Computed values

When a neutral Co vacancy in Ru2CoPtAl4 (space group Cmmm) (32-atom cell, from the pure elements) is calculated with r2SCAN meta-GGA, the formation energy E_f is 1.30 eV.
We ran BEEF-vdW on a neutral F interstitial in Ga6AsSb5 (space group C2) (36-atom cell, from the pure elements) (remark: doubtful: it includes the strain energy of another functional's geometry) and found that its formation energy E_f is -2.00 eV.
When a neutral Cd interstitial in Cd5HgS3Se3 (space group P3m1) (36-atom cell, from the pure elements) is calculated with TPSS (remark: doubtful: it includes the strain energy of another functional's geometry), the formation energy E_f is 0.90 eV.
When a neutral vacant zirconium site (VZr) in ZrAgScS4 (space group Imma) (28-atom cell, from the pure elements) is calculated with PET-OMAD-S (machine-learned potential), the formation energy E_f is 9.05 eV.
We ran r2SCAN meta-GGA on a neutral vacant antimony site (VSb) (site 1 of 5) in Ga8As3Sb5 (space group Pm) (32-atom cell, from the pure elements) (remark: doubtful: a label or description may not fit the structure that was computed) and found that its formation energy E_f is 2.82 eV.
When a neutral iron interstitial (Fe_i) in FeNaFr2Cl6 (space group Fm-3m) (30-atom cell, from the pure elements) is calculated with r2SCAN+rVV10 (remark: doubtful: it includes the strain energy of another functional's geometry), the formation energy E_f is 0.83 eV.
We ran r2SCAN+SOC on a neutral vacant molybdenum site (Va_Mo) in MoV5 (space group P-3m1) (36-atom cell, V-rich) (remark: doubtful: it includes the strain energy of another functional's geometry) and found that its formation energy E_f is 3.11 eV.
We ran DFT (PBEsol) on a neutral Sn vacancy in Pd4NiCuSn2 (space group Pmmm) (32-atom cell, from the pure elements) and found that its formation energy E_f is 2.72 eV.
We ran HSE06 hybrid DFT on a neutral vacant gold site (VAu) in Au2Rb4O (space group C2/m) (35-atom cell, from the pure elements) (remark: doubtful: it includes the strain energy of another functional's geometry) and found that its formation energy E_f is 0.50 eV.
When a neutral vacant bromine site (VBr) in Rb2SeF4Br2 (space group I4/mmm) (36-atom cell, from the pure elements) is calculated with SevenNet-l3i5 (machine-learned potential), the formation energy E_f is 0.80 eV.
When a neutral aluminum antisite on the arsenic site (AlAs) (site 4 of 4) in Al2Ga3PAs4 (space group P1) (30-atom cell, from the pure elements) is calculated with PBEsol+D3(BJ) (remark: doubtful: it includes the strain energy of another functional's geometry), the formation energy E_f is 2.70 eV.
When a neutral vacant indium site (VIn) (site 7 of 8) in In8P3AsSb4 (space group Pm) (32-atom cell, from the pure elements) is calculated with DFT-LDA (remark: doubtful: it includes the strain energy of another functional's geometry), the formation energy E_f is 3.17 eV.
When a neutral vacant tellurium site (VTe) (site 6 of 6) in ZnHgCdTe3 (space group P3m1) (36-atom cell, from the pure elements) is calculated with PET-MAD-S 1.6 (machine-learned potential), the formation energy E_f is 2.41 eV.
When a neutral Mn-on-Fe antisite in Mn2FeSi (space group I4/mmm) (32-atom cell, from the pure elements) is calculated with r2SCAN meta-GGA (remark: doubtful: the cell may not be fully relaxed), the formation energy E_f is 0.12 eV.
When a neutral vacant aluminum site (VAl) in AlIn3Sb4 (space group Pm) (32-atom cell, from the pure elements) is calculated with HSE06 hybrid DFT (remark: doubtful: it includes the strain energy of another functional's geometry), the formation energy E_f is 3.26 eV.
We ran MACE-MPA-0 (machine-learned potential) on a neutral vacant iridium site (VIr) in Al4CuIrRu2 (space group P4/mmm) (32-atom cell, from the pure elements) and found that its formation energy E_f is 2.13 eV.
When a neutral hydrogen interstitial (H_i) in Y4LaSe5 (space group R-3m) (30-atom cell, from the pure elements) is calculated with MACE-MPA-0 (machine-learned potential), the formation energy E_f is -0.25 eV.
We ran r2SCAN+D3(BJ) on a neutral vacant arsenic site (VAs) (next to 4 In) in Al3In2PAs4 (space group R3m) (40-atom cell, from the pure elements) (remark: doubtful) and found that its formation energy E_f is 2.53 eV.
When a neutral Se interstitial in Sc6Te2Se (space group C2/m) (27-atom cell, from the pure elements) is calculated with r2SCAN+SOC (remark: doubtful: it includes the strain energy of another functional's geometry), the formation energy E_f is -1.32 eV.
We ran r2SCAN+rVV10 on a neutral Zr vacancy (site 3 of 8) in Zr8C3N5 (space group Cm) (48-atom cell, from the pure elements) and found that its formation energy E_f is 5.54 eV.
We ran HSE06 hybrid DFT on a neutral vacant copper site (VCu) (site 2 of 4) in Sn8Cu7Au (space group P-3m1) (48-atom cell, from the pure elements) (remark: doubtful: it includes the strain energy of another functional's geometry) and found that its formation energy E_f is 0.51 eV.
We ran r2SCAN meta-GGA on a neutral vacant nickel site (VNi) (site 2 of 4) in Ni9TaSi2 (space group P4/mmm) (48-atom cell, from the pure elements) and found that its formation energy E_f is 1.55 eV.
When a neutral vacant barium site (VBa) in In6ZnBa (space group P4/mmm) (32-atom cell, from the pure elements) is calculated with r2SCAN+rVV10, the formation energy E_f is 3.17 eV.
When a neutral iridium antisite on the ruthenium site (IrRu) in IrRuTaMg (space group F-43m) (32-atom cell, from the pure elements) is calculated with rVV10 (remark: doubtful: it includes the strain energy of another functional's geometry), the formation energy E_f is -0.05 eV.
When a neutral V vacancy (site 1 of 2) in V3GaN (space group Cmcm) (30-atom cell, from the pure elements) is calculated with HSE06 hybrid DFT (remark: doubtful: it includes the strain energy of another functional's geometry), the formation energy E_f is 2.28 eV.
When a neutral C vacancy (site 1 of 2) in Zr6C3N2 (space group C2/m) (33-atom cell, from the pure elements) is calculated with r2SCAN+SOC, the formation energy E_f is 2.95 eV.
When a neutral selenium antisite on the titanium site (SeTi) (site 1 of 3) in Ti3ZrC2Se2 (space group P3m1) (32-atom cell, from the pure elements) is calculated with MACE-MPA-0 (machine-learned potential), the formation energy E_f is 4.79 eV.
We ran HSE06 hybrid DFT on a neutral vacant indium site (VIn) (site 2 of 2) in In2NiTe4 (space group I-4) (35-atom cell, from the pure elements) (remark: doubtful: it includes the strain energy of another functional's geometry) and found that its formation energy E_f is 0.65 eV.
We ran TM on a neutral copper interstitial (Cu_i) in SnSi7 (space group P21/m) (32-atom cell, Si-rich) (remark: doubtful: it includes the strain energy of another functional's geometry) and found that its formation energy E_f is 0.94 eV.
When a neutral vacant tungsten site (VW) (site 2 of 2) in W3ZrHf2C6 (space group C2/m) (24-atom cell, from the pure elements) is calculated with HSE06 hybrid DFT (remark: doubtful: it includes the strain energy of another functional's geometry), the formation energy E_f is 4.10 eV.
When a neutral vacant sulfur site (VS) (site 3 of 4) in Zn7MgS4Se4 (space group P3m1) (48-atom cell, from the pure elements) is calculated with optPBE-vdW (remark: doubtful: it includes the strain energy of another functional's geometry), the formation energy E_f is 3.42 eV.
When a neutral vacant aluminum site (VAl) (site 1 of 2) in AlY3O6 (space group R-3) (40-atom cell, from the pure elements) is calculated with PET-OMat-S (machine-learned potential), the formation energy E_f is 12.10 eV.